crystal & space group & case & method & remark & surface energy [J/m²] \\
\hline
YScInN3 & Pmmn & (010) surface, 7.1 Å film & PBEsol & - & 1.01 \\
(101) ScTi4Ir5 surface & #123 & 8.7 Å thick film & HSE06 & doubtful: it includes the strain energy of another functional's geometry & 2.58 \\
(11-20) TiAlN2 surface & #166 & 7.2 Å thick film & MEAM (force field) & - & 2.62 \\
(101) Nb5In surface & #123 & 9.6 Å thick film & r²SCAN & - & 2.21 \\
(100) YFeF6 surface & #12 & 13.1 Å thick film & SCAN+rVV10 & doubtful: it includes the strain energy of another functional's geometry & 1.15 \\
(10-10) Ti2InN MAX phase surface & - & 5.3 Å thick film & HSE06 & doubtful: it includes the strain energy of another functional's geometry & 2.10 \\
(11-20) SrLaPt2P2 surface & #164 & 8.3 Å thick film & MACE-MPA-0 (machine-learned potential) & - & 1.09 \\
(100) Ga2AlN2P surface & #44 & 6.8 Å thick film & PET-MAD-S 1.6 (machine-learned potential) & - & 1.07 \\